ωB97M-V//ωB97X-D3(BJ) predicts that the gas-phase dissociation AlCl2(hmds)⁻ → AlCl(hmds) + Cl⁻ (hmds: bis(trimethylsilyl)amido) (remark: not checked against measurements) has a dissociation energy at 0 K of 2.37 eV.
r²SCAN predicts that the defect pair of interstitial hydrogen and off-center fluorine substituting for ruthenium in hexagonal ruthenium metal (Ru) (P63/mmc) (96-site supercell, 3.98 Å apart, sharing 1 host neighbour, F beside 3 Ru, H beside 6 Ru) has a relaxation volume change ΔV<sub>rel</sub> on pairing of -0.3 Å^3, a maximum host-atom displacement of 0.05 angstrom, a partial charge on fluorine from Bader analysis of -0.68 e, a shortest fluorine-ruthenium distance of 2.14 angstrom, a F off-site displacement of 0.68 angstrom and a partial charge on hydrogen from Bader analysis of -0.20 e.
r²SCAN predicts that C on O's site in wurtzite ZnO (P63mc) (net spin 2 μB at charge 0 and 1 μB at charge -1) (remark: one charge would lose its carrier to a band; such values missed their lab check) has a relaxation energy in charge state 0, from the equilibrium geometry of charge state -1 of 0.57 eV, a Huang-Rhys parameter for charge state 0, from the relaxed geometry of charge state -1 of 20, an effective phonon energy at charge 0, 0/-1 configuration coordinate of 21 meV, a relaxation energy in charge state -1, from the equilibrium geometry of charge state 0 of 0.56 eV, a Huang-Rhys parameter for charge state -1, from the relaxed geometry of charge state 0 of 19 and an effective phonon energy at charge -1, 0/-1 configuration coordinate of 21 meV.
PBEsol ΔSCF on r2SCAN+rVV10 geometries gives a Ta atom (in Cl4Ta; bonded to 4 Cl, and to 3 Pt of the surface) of the adsorbed product of the step TaCl5 → TaCl4* + Cl* on bare Pt(111) (coverage 0.94 per nm²) (remark: not checked against measurements; the program warned about the relaxation's electronic state; the product may have lower forms; less sure for a transition metal in a compound) an E<sub>B</sub>(Ta 4f7/2) + Φ(adsorbate-free surface) − E<sub>B</sub>(Ta 4f7/2 of Ta bonded to 5 Cl in gas-phase TaCl<sub>5</sub>) of -3.02 eV.
r2SCAN ΔSCF on r2SCAN+rVV10 geometries predicts that a surface O atom (bonded to 2 Si, and to Mg of the adsorbate; 1.7 Å below the adsorbate-free surface's top heavy atom) beside the adsorbed product of the step O-Mg(C5H5)* + O3 → O-Mg(C5H5O3)* (earlier: MgCp2 binds at O-H and loses Cp as CpH) on (101) face of alpha-cristobalite SiO<sub>2</sub> carrying 4.9 hydroxyls per square nanometre as single silanols (adsorbed at an areal density of 0.61/nm²) (remark: its lab check passed, but had no case like this; the product may have lower forms) has an O 1s BE (vs. E<sub>vac</sub> of the adsorbate-free surface, one-point calibration to experiment) of 538.58 eV, an O 1s binding energy shift relative to the substrate peak of 0.60 eV, an O 1s initial-state shift vs. the substrate line of 0.77 eV and a final-state (screening) contribution to the O 1s binding energy shift from the substrate line of -0.17 eV.
r²SCAN predicts that an In atom (bonded to 5 O; 2.60 Å from the defect) at an O vacancy holding two H (charge +2; as one H on metal and a hydroxyl; the missing O was bonded to 4 In; nearest metals In at 2.1 Å, In at 2.3 Å, In at 2.3 Å, In at 2.7 Å and Zn at 3.7 Å) in a-InZnO (In:Zn = 2:1) (remark: such values missed their lab check, which had only other elements; a learned potential made the glass) has a ¹¹⁵In NMR quadrupolar coupling parameter C_Q of 51 MHz and an asymmetry parameter η of the electric field gradient tensor of 0.36.
HSE06 on r2SCAN geometries predicts that an O atom (bonded to 2 In and 1 Ga; 3.99 Å from the defect) at an O vacancy (charge +2; the missing O was bonded to 2 In and 2 Ga; nearest metals Ga at 2.0 Å, Ga at 2.1 Å, In at 2.4 Å, In at 2.5 Å and Ga at 3.2 Å) in a-InGaO (In:Ga = 1:1) (remark: such values missed their lab check; a learned potential made the glass) has an oxygen-17 quadrupolar coupling C_Q of 4.42 MHz.
r2SCAN with HSE06 band edges gives a Cd dopant on an In site in cubic InAl<sub>3</sub>P<sub>4</sub> (P-43m, No. 215) (atomically ordered alloy, each species in equilibrium with its pure elemental phase) (remark: not checked against measurements) a formation energy ΔE<sub>f</sub> with the Fermi level at the center of the bandgap of 0.83 eV and a favoured charge state with the Fermi energy at the middle of the band gap of -1 e.
r2SCAN+rVV10 predicts that wurtzite AlN co-doped with Sr (25% of cation sites) and Sn (25% of cation sites) (fully relaxed, single Al<sub>24</sub>Sr<sub>12</sub>Sn<sub>12</sub>N<sub>48</sub> SQS) (remark: this method missed its lab check; the gap is narrow, which makes responses unsure) has a high-frequency dielectric constant perpendicular to the c axis of 5.60 and a high-frequency relative permittivity ε<sub>∞</sub> along c of 5.82.
ωB97M-V//ωB97X-D3(BJ) predicts that the gas-phase dissociative electron attachment e⁻ + Hf(NMe2)3(NSi2H6) → Hf(NMe2)3 + NSi2H6⁻ (remark: not checked against measurements) has a thermochemical threshold at 0 K of 2.23 eV.
PBEsol (partly with r2SCAN force constants) + T-matrix and Boltzmann transport predicts that the Co interstitial in gallium arsenide (1 × 10^20 defects per cm^3, each with charge +1 and 2 unpaired electrons, no phonon scattering by free carriers) (remark: the same calculation in r2SCAN missed its lab check on dopants that give free carriers; the defect's scattering is probably a little low; leaves out scattering by the defect's spin or reorientation) has a reduction in lattice thermal conductivity at room temperature of 33 % and a Δ(1/κ) at room temperature of 14 m K/kW.
a mean-field microkinetic model on r2SCAN+rVV10//rev-vdW-DF2 (worse than guessing on published processes) gives thermal ALD of Mo on Mo(110) from MoCp2Cl2, then H2O (doses: 10 Pa for 2 s then 100 Pa for 10 s, with 5 s purges) (remark: this model missed its lab check; the precursor already loosens a ligand as it lands; the model has no sink for the precursor's carbon, so any that stays limits growth; saturation is unsure, as dense layers rebuild the surface; no growth of Mo, with solid C favoured; that may be false, as this functional puts deposition too far uphill) a net growth per cycle (GPC) of Mo at 100 °C of 0.00 atoms/nm², a net growth per cycle (GPC) of Mo at 200 °C of 0.00 atoms/nm² and a net growth per cycle (GPC) of Mo at 300 °C of 0.00 atoms/nm².
r²SCAN gives Be at the coincidence interface of Mo(001) with TiN(001) (substituting on the most compressed Mo site, one solute atom per 0.79 nm², matched at 8:9 surface cells, rotated by 45°, TiN strained by -0.7% and -0.7%) (remark: not checked against measurements; an idealized interface, with no sites tried inside the TiN) a segregation energy ΔE<sub>seg</sub> from a bulk Mo substitutional site (negative if bound) of -1.56 eV.
HSE06 at r2SCAN's lattice gives Sn on Ga's site next to interstitial F in wurtzite GaN (P63mc) (charge 0, Cs symmetry, local vibrational mode: the highest of 6, mostly of atoms other than the defect's F) a harmonic vibrational wavenumber of 814 cm⁻¹.
r2SCAN with HSE06 band edges gives a B dopant on a Sr site in Aurivillius-phase strontium bismuth tantalate (Cmc2<sub>1</sub>, No. 36) (Δμ<sub>i</sub> = 0 for all elements, relative to the elemental phases) (remark: not checked against measurements) a formation energy ΔE<sub>f</sub> with the Fermi level at the center of the bandgap of 2.80 eV and a favoured charge state with the Fermi energy at the middle of the band gap of 1 e.
r²SCAN gives an O atom (bonded to 1 In, 1 Ga and 2 Zn; 3.60 Å from the defect) at an O vacancy holding one H (charge -1; as H on metal; the missing O was bonded to 2 In and 1 Ga; nearest metals Ga at 1.6 Å, In at 1.6 Å, In at 2.8 Å, Ga at 3.2 Å and Zn at 3.5 Å) in a-In–Ga–Zn–O with cation ratio In:Ga:Zn = 2:1:2 (remark: such values missed their lab check; a learned potential made the glass; it may ionize in a larger cell; metals trap two of the electrons, and in HSE06 such forms are almost never as stable as charge +1; the sign means little, as η is near 1) an oxygen-17 quadrupolar coupling C_Q of 1.81 MHz and an asymmetry parameter η of the electric field gradient tensor of 0.96.